Within r2SCAN, KYLuF₇ (Amm2) (remark: doubtful) is found to have a directional harmonic mean hole mass ⟨1/mh*⟩⁻¹ of 6.917 mₑ.

Within r2SCAN, Cd4Zn2S3Se3 (P3m1) is found to have a directional harmonic mean hole mass ⟨1/mh*⟩⁻¹ of 0.420 mₑ, a GH of 18.75 GPa, an aggregate Young's modulus Y (VRH) of 50.83 GPa, a C11 of 81.92 GPa and a C12 of 46.33 GPa.

AlGa3P2Sb2 (Pm) was studied in r2SCAN, where its directional harmonic mean hole mass ⟨1/mh*⟩⁻¹ equals 0.194 mₑ and its mixing enthalpy with respect to Pmc21 Al₂PSb and Pmc21 Ga₂PSb equals 4.129 meV/atom.

Within r2SCAN, GaTaO4 (Cmmm) is found to have a directional harmonic mean hole mass ⟨1/mh*⟩⁻¹ of 1.735 mₑ, a GH of 111.1 GPa, an aggregate Young's modulus Y (VRH) of 285.5 GPa, a Poisson's ratio (Voigt–Reuss–Hill average) of 0.284 and a polycrystalline P-wave velocity of 6.808 km s⁻¹.

Na₂RhO₂F (P-3m1) was studied in r2SCAN (remark: doubtful), where its directional harmonic mean hole mass ⟨1/mh*⟩⁻¹ equals 8.533 mₑ.

Rb₂HgTe (Fm-3m) was studied in rMS-RPBEl (remark: doubtful), where its directional harmonic mean hole mass ⟨1/mh*⟩⁻¹ equals 1.001 mₑ.

LiScSnPbO6 (R3) was studied in r2SCAN (remark: doubtful), where its directional harmonic mean hole mass ⟨1/mh*⟩⁻¹ equals 2.380 mₑ.

Within r2SCAN, Cs₂NaScH₆ (Fm-3m) is found to have a directional harmonic mean hole mass ⟨1/mh*⟩⁻¹ of 1.708 mₑ.

Within optPBE-vdW, CsMgAgSe2 (Cmme) is found to have a directional harmonic mean hole mass ⟨1/mh*⟩⁻¹ of 0.832 mₑ, a GH of 9.30 GPa, an aggregate Young's modulus Y (VRH) of 24.11 GPa, a Poisson's ratio (Voigt–Reuss–Hill average) of 0.297 and a polycrystalline P-wave velocity of 2.671 km s⁻¹.

Within r2SCAN+D3(BJ), La2OTeS (Ima2) is found to have a directional harmonic mean hole mass ⟨1/mh*⟩⁻¹ of 0.557 mₑ.

Within r2SCAN, TiMnSn₂O₈ (Immm) is found to have a directional harmonic mean hole mass ⟨1/mh*⟩⁻¹ of 1.600 mₑ and a maximum site-projected spin moment of 2.674 μB.

Within r2SCAN, Sr₃LaY₃O₉ (R3) (remark: doubtful) is found to have a directional harmonic mean hole mass ⟨1/mh*⟩⁻¹ of 2.282 mₑ.

BeCdZn2O4 (R3m) was studied in MGGAC, where its directional harmonic mean hole mass ⟨1/mh*⟩⁻¹ equals 0.824 mₑ.

Rb4AuHCl2 (P2/m) was studied in LDA (VWN) (remark: doubtful), where its directional harmonic mean hole mass ⟨1/mh*⟩⁻¹ equals 3.081 mₑ.

SnHfO₃ (P2₁/m) was studied in r2SCAN, where its directional harmonic mean hole mass ⟨1/mh*⟩⁻¹ equals 1.081 mₑ, its GH equals 58.88 GPa, its aggregate Young's modulus Y (VRH) equals 146.1 GPa, its Poisson's ratio (Voigt–Reuss–Hill average) equals 0.241 and its polycrystalline P-wave velocity equals 4.639 km s⁻¹.

VNO (I4₁md) was studied in PBEsol, where its directional harmonic mean hole mass ⟨1/mh*⟩⁻¹ equals 0.346 mₑ.

KCu2VO4 (I-42m) was studied in r2SCAN+rVV10, where its directional harmonic mean hole mass ⟨1/mh*⟩⁻¹ equals 1.003 mₑ.

Within PBEsol, Na₂ZnSiSe₂S₂ (C2) is found to have a directional harmonic mean hole mass ⟨1/mh*⟩⁻¹ of 0.584 mₑ, a GH of 13.33 GPa, an aggregate Young's modulus Y (VRH) of 34.64 GPa, a Poisson's ratio (Voigt–Reuss–Hill average) of 0.299 and a polycrystalline P-wave velocity of 3.760 km s⁻¹.

Within r2SCAN, ScSeCl (F-43m) is found to have a directional harmonic mean hole mass ⟨1/mh*⟩⁻¹ of 0.553 mₑ and a 50th-percentile optical transition energy of 4.185 eV.

Pb₃ZrTi₂O₉ (P4mm) was studied in PBEsol (remark: doubtful: it relaxed to a cell whose proportions differ from the given one's by over 8%), where its directional harmonic mean hole mass ⟨1/mh*⟩⁻¹ equals 0.500 mₑ, its GH equals 42.80 GPa, its aggregate Young's modulus Y (VRH) equals 112.8 GPa, its C11 equals 235.2 GPa and its C12 equals 96.99 GPa.

Within HLE16, KSrHgAs (F-43m) is found to have a directional harmonic mean hole mass ⟨1/mh*⟩⁻¹ of 0.395 mₑ.

Within HSE06+D3(BJ), Al4TeSe3At4 (P1) (remark: doubtful) is found to have a directional harmonic mean hole mass ⟨1/mh*⟩⁻¹ of 0.508 mₑ.

K2HgSiS4 (I-42m) was studied in MS1, where its directional harmonic mean hole mass ⟨1/mh*⟩⁻¹ equals 1.683 mₑ.

Within vdW-DF3-opt1, KCs4CuO2Se (P4/mmm) (remark: doubtful) is found to have a directional harmonic mean hole mass ⟨1/mh*⟩⁻¹ of 1.949 mₑ.